Computed values

r2SCAN meta-GGA run on silicon (Si) (space group Fd-3m), Co on an interstitial site at the Shockley partial with a 90° angle between Burgers vector and dislocation line, Burgers vector 1/6⟨112⟩, line along ⟨110⟩, glide plane (111), core structure: glide set, with the single-period reconstruction, one defect per 15.4 Å of line (remark: this method missed its lab check; the clean core has a lower form, which was corrected for) finished: binding energy to the dislocation (positive if they attract, Fermi level at mid-gap, charge 0 at the core and +1 in the bulk) = 0.79 eV, binding energy to the dislocation (positive if they attract, charge +1) = 0.19 eV, binding energy to the dislocation (positive if they attract, charge 0) = 0.96 eV
DD-r2SCAN run on ordered Hf0.5Zr0.5O2 (space group Pc), La_Zr defect, overall spin moment 3 μB when the defect charge is +2, 2 μB when it is +1 (remark: the same atoms are lower as another defect; the spin is unsure; such values missed their lab check) finished: effective phonon energy (charge +2, along the +2/+1 configuration coordinate) = 26 meV, relaxation energy (charge +1, from the geometry of charge +2) = 1.41 eV, Huang Rhys factor (charge +1, from the geometry of charge +2) = 42, effective phonon energy (charge +1, along the +2/+1 configuration coordinate) = 29 meV, emission width at 0 K (electron capture at charge +2) = 0.55 eV
r2SCAN with a full core hole run on amorphous In-Ga-Zn-O (In:Ga:Zn = 1:1:2), O atom (neighbours Zn at 1.87 Å (which has 4 O), Zn at 1.90 Å (4 O), In at 2.09 Å (5 O)), quenched, defect-free, sample ID 8, 1 eV broadening applied, energy calibrant: measured ZnO peak (remark: such values missed their lab check; a learned potential made the glass) finished: peak energy of the O K-edge absorption (5th of 5 peaks) = 546.4 eV
DD-PBE0 on HSE06 geometries run on ferroelectric orthorhombic hafnium oxide, Al_Hf–Ta_Hf, charge +1, spin 1/2, about C1 symmetry, nucleus: Al with 6 O at 1.91 to 1.99 Å, part of the defect, 1.95 Å from the atom with the most spin (remark: the electron may be partly the host's own) finished: quadrupole coupling eQVzz/h of ²⁷Al = 3.22 MHz, net spin on the atom (in its Voronoi cell) = -0.009 electrons
r2SCAN meta-GGA run on a-Ga-Zn-O (cation ratio Ga:Zn = 1:1), O atom (bonded to 2 Ga and 1 Zn; 2.85 Å from the defect) at interstitial H (charge -1; as a hydroxyl; nearest metals Zn at 2.3 Å, Zn at 2.5 Å, Zn at 2.6 Å, Zn at 2.6 Å and Ga at 2.8 Å) (remark: such values missed their lab check; a learned potential made the glass; metals trap two of the electrons) finished: quadrupole coupling C_Q of ¹⁷O = 5.87 MHz, field-gradient asymmetry η = 0.27
RPBE//rev-vdW-DF2 run on the reaction Si2H6* → 2 SiH3* on Co/Si-terminated CoSi(100) precovered with 13.7 Si per nm², 1.17 nm² cell (remark: the reactant is unbound in this method, so this means little) finished: activation barrier from the adsorbed reactant = 1.18 eV
ωB97X-D3(BJ) run on gaseous CH3SH finished: dipole moment = 1.59 D
LC-ωPBE-D3(BJ)/SMD//B3LYP-D4 run on NH3-assisted H2O2 oxidation of the Si-Si bond of the Si model cluster SiH2F-SiH3 in aqueous solution, 3 additional explicit water molecules, 1 M preassociated etchant, stepwise oxidation (remark: this method missed its lab check) finished: Gibbs energy of the reactant complex relative to the separated reactants (25 °C) = 22.3 kJ/mol, Gibbs energy of the first transition state relative to the separated reactants (Si-O forms and 2 H transfers, 25 °C) = 25.9 kJ/mol, Gibbs energy of the intermediate relative to the separated reactants (adduct, 25 °C) = 1.3 kJ/mol, Gibbs energy of the second transition state relative to the separated reactants (Si-O forms, Si-Si breaks, O-O breaks and H transfer, 25 °C) = 51.7 kJ/mol, Gibbs energy of the product complex relative to the separated reactants (25 °C) = -517.2 kJ/mol
unimolecular rate theory on ωB97M-V//PBE0-D3(BJ) run on gaseous Al(N(CH3)2)2(CH3), at 10 Pa with 100 Pa N2 as the bath gas (remark: this method missed its lab check on main-group rates) finished: log10 of the total one-step unimolecular decomposition rate in s⁻¹ (300 °C) = -2.9, log10 of the total one-step unimolecular decomposition rate in s⁻¹ (400 °C) = -0.4
r2SCAN+rVV10 run on Al-doped ferroelectric ZrO2 (Pca21, 6.25% cation substitution, 1.56% of O sites vacant for charge compensation) with dopants filling adjacent (001) cation planes one after another, zero stress, Zr30Al2O63 supercell, homogeneous switching via Pbcm with O atoms crossing the cation planes finished: mean travel of the anions relative to the cations = 0.747 Å, effective charge of an anion over its travel = -2.00 e
ωB97M-V/SMD//B3LYP-D4 run on the second transition state in the aqueous cleavage of the Zr-N bond of ZrF3-NHZr(OH)3 (a cluster model of the oxidised surface of a nitride of Zr) by HF2⁻, 3 further explicit waters, etchant at 1 mol/L, a path on which the metal first binds the new group; at this point: Zr-F forms finished: Zr-N Wiberg bond order (bond to the leaving group) = 0.51, Zr-F Wiberg bond order (forming bond) = 0.07
r2SCAN ΔSCF on r2SCAN+rVV10 geometries run on Si0.5Ge0.5(100)-2×1 with 1 ML of Cl (one on every dimer atom), surface Ge atom (bonded to 3 Si, and to C of the adsorbate; 2.0 Å below the adsorbate-free surface's top heavy atom) beside reacted AlMe2(OiPr) (split into C4H10AlClO (with Cl from the slab, with no bond to the surface) and CH3 (on Ge)), θ = 0.82 nm⁻² (remark: its lab check passed, but had no case like this; one random arrangement of the alloy; a 3p hole stands in for the 3d one; other products may be lower) finished: core-level Ge 3d5/2 binding energy (from the vacuum level of the adsorbate-free surface, calibrated to one measured line) = 35.06 eV, core-level Ge 3d5/2 binding-energy shift (relative to the substrate's own line) = 0.07 eV, initial-state part of the Ge 3d5/2 shift (relative to the substrate's own line) = -0.12 eV, final-state (screening) part of the Ge 3d5/2 shift (relative to the substrate's own line) = 0.19 eV
LAK on r2SCAN geometries run on 3C-SiC:Tl (F-43m, [Tl] = 3.0×10²¹ cm⁻³, 6.25% of C sites), non-SOC calculation, ordered array of neutral impurities, host at its undoped r2SCAN lattice constants (remark: not checked against measurements; its carriers are neither clearly free nor bound; the valence band edge is ill-defined) finished: computed mean energy of the lowest minority-spin impurity band in the gap (above the valence band edge) = 1.45 eV, computed bottom of the lowest minority-spin impurity band in the gap (above the valence band edge) = 1.04 eV, computed top of the lowest minority-spin impurity band in the gap (above the valence band edge) = 2.00 eV, filling of the lowest minority-spin impurity band in the gap = 99 %, share on Tl of the lowest minority-spin impurity band in the gap = 27 %, share on Tl's neighbors of the lowest minority-spin impurity band in the gap = 28 %
r2SCAN+rVV10 run on amorphous As2Se3 network, reaction Se-Se + HF → Se-F + H-Se of one molecule with one Se-Se bond, at one 2.33 Å bond picked as typical, with the attacked Se bonded to 1 Se and 1 As, and the leaving Se to 1 Se and 1 As at an angle of 103° to the bond, with the molecule beside it, before it reacts (remark: a learned potential made the glass) finished: Bader charge of the attacked Se = -0.18 e, Bader charge of the leaving Se = -0.13 e, Bader charge of the molecule's F = -0.81 e, Bader charge of the transferred H = 0.70 e
ωB97M-V/C-PCM//B3LYP-D4 run on oxidation of the Ge–Si bond in the SiGe cluster model GeH(OH)2-SiH3 by H2O2 in aqueous solution, multistep oxidation in 1 M etchant with 3 extra explicit solvent waters (remark: this method missed its lab check; the change with temperature is unreliable; ωB97M-V's barriers for Ge and SiGe are far above those from measured etch rates) finished: log10 of the Eyring rate per bond in s⁻¹ (80 °C, 1 mol/L of etchant) = -0.1
r2SCAN meta-GGA run on amorphous form of Ga2O3, O atom (bonded to 3 Ga; 2.83 Å from the defect) at an O vacancy holding one H (charge +1; as H on metal; the missing O was bonded to 3 Ga; nearest metals Ga at 1.7 Å, Ga at 2.1 Å, Ga at 2.3 Å, Ga at 3.3 Å and Ga at 3.3 Å) (remark: not checked against measurements; a learned potential made the glass; without the cell's charged background, about 0.2 eV higher per unit of positive charge; with the core hole its sign may differ) finished: initial-state O 1s binding-energy shift (relative to its element's mean in the defect-free film) = 0.05 eV, initial-state O 1s binding-energy shift (relative to the same atom without the defect) = -0.29 eV
HSE06+D3(BJ) run on O dangling bond (backed by one Si) near the interface of amorphous SiO2 on monolayer MoS2, 3.4 Å deep in a-SiO2, measured from interface 2 (remark: one site in one model; this method missed its lab check) finished: transition level above valence band of monolayer MoS2 (0/-1) = 0.86 eV
RPBE ΔSCF on r2SCAN+rVV10 geometries run on Ru(0001) with one fcc-bound H atom per top-layer Ru atom, C atom (bonded to 3 H and C; one of 3 alike) of intact adsorbed (3-aminopropyl)triethoxysilane, θ = 0.63 nm⁻² (remark: not checked against measurements; at best metastable, as a reacted form is lower) finished: core-level C 1s binding-energy shift (relative to C bonded to 3 H and C in gaseous APTES, after adding the adsorbate-free surface's work function) = -0.53 eV
r2SCAN+rVV10 run on clean TiO2-terminated tetragonal SrTiO3(001) surface after substitution of 9.9 O nm⁻² by 2 F each, 1.21 nm² slab cell (remark: a rebuilt layer, which a real surface needn't reach; from a provisional projection; the slab may be too thin) finished: mean F-Ti ICOHP (added F bonded to 2 Sr and 1 Ti, with at least one of those over 0.6 Å above it) = -4.04 eV, mean F-Ti bond order ICOBI (added F bonded to 2 Sr and 1 Ti, with at least one of those over 0.6 Å above it) = 0.52, mean F-Sr ICOHP (added F bonded to 2 Sr and 1 Ti, with at least one of those over 0.6 Å above it) = -0.61 eV, mean F-Sr bond order ICOBI (added F bonded to 2 Sr and 1 Ti, with at least one of those over 0.6 Å above it) = 0.06
rev-vdW-DF2 run on α-cristobalite SiO2(101) slab bearing 4.9 single silanols (≡Si-OH) per square nanometer of surface, band of the rock of CH3 bonded to Si (the highest in wavenumber of 3 such; 3 modes per cell) at the reacting site before the step O-SiMe3* + AlMe2(OiPr) → O-AlMe(OiPr)* + SiMe4 (earlier: SiMe3(NMe2) binds at O-H and loses NMe2 as HNMe2), 1.6 nm² per periodic cell (remark: not checked against measurements) finished: infrared intensity (per cell, field normal to the surface) = 27 km/mol
PBE0-D3(BJ) on r2SCAN+rVV10 geometries run on amorphous Si4O5N2 network, reaction Si-N + HCl → Si-Cl + H-N of one molecule with one Si-N bond, lowest-lying among such bonds considered (remark: barely checked against measurements; a learned potential made the glass; probably about 0.2 eV too low, to judge by coupled cluster on molecules; the attacked bond doesn't fully break) finished: transition-state energy (relative to the free gas and the empty glass) = -0.37 eV
r2SCAN meta-GGA run on a-InGaZnO4 (cooling rate 3 K/ps), In atom (bonded to 5 O; 3.81 Å from the defect) at interstitial H (charge -1; as H on metal; nearest metals Zn at 1.6 Å, Ga at 1.7 Å, Zn at 3.0 Å, Ga at 3.2 Å and In at 3.3 Å) (remark: not checked against measurements; a learned potential made the glass; usually not the lowest form at this charge; without the cell's charged background, about 0.2 eV higher per unit of positive charge; with the core hole its sign may differ) finished: initial-state In 1s binding-energy shift (relative to its element's mean in the defect-free film) = 0.69 eV, initial-state In 1s binding-energy shift (relative to the same atom without the defect) = -0.01 eV
r2SCAN meta-GGA run on a-In-Zn-O (cation ratio In:Zn = 1:3), Zn atom (bonded to 4 O; 2.58 Å from the defect) at interstitial H (charge -1; as H on metal; nearest metals In at 1.8 Å, Zn at 2.5 Å, Zn at 2.6 Å, Zn at 2.7 Å and Zn at 3.2 Å) (remark: such values missed their lab check; a learned potential made the glass; usually not the lowest form at this charge; the sign means little, as η is near 1) finished: quadrupole coupling C_Q of ⁶⁷Zn = -14.3 MHz, field-gradient asymmetry η = 0.98
DFT (PBEsol) run on AlN(10-10), with one NH2 on each top Al and one H on each top N, band of the antisymmetric Si-C stretch of CH3 bonded to Si (mixed with the rock of CH3 bonded to Si; 2 modes per cell) at the reacting site after the step N-H* + SiMe3(NMe2) → N-SiMe3* + HNMe2, 0.9 nm² cell (remark: not checked against measurements; the product may have lower forms; rough, from few k-points) finished: infrared intensity (per cell, summed over both in-plane directions) = 35 km/mol